Crystal & System & Functional & Remark & Result \\
\hline
a-Ta₂O₅ (4.7 OH/nm²) & MoO2Cl2 adsorbed on a full inhibitor layer of butanethiol (bound by BuSH + OH* → C4H9S* + H2O; 3.1 per nm²), less one molecule per cell,, 1.27 nm² cell & r²SCAN+rVV10 & one patch of a glass that a learned potential made; the slab has a lower form & d_min(O_molecule–H_surface) 1.60 Å; d_min(Mo_molecule–O_surface) 2.22 Å; vertical distance of the precursor's Mo above the undisturbed layer's highest heavy atom -3.8 Å; net charge of the adsorbed molecule by Bader charge analysis -0.14 e \\
a-SiO₂ (4.1 OH/nm²) & butylphosphonic acid adsorbed, 1.45 nm² cell & r²SCAN+rVV10 & one patch of a glass that a learned potential made; the slab has a lower form & d_min(O_molecule–H_surface) 1.61 Å; d_min(H_molecule–O_surface) 1.77 Å; net charge of the adsorbed molecule by Bader charge analysis 0.02 e \\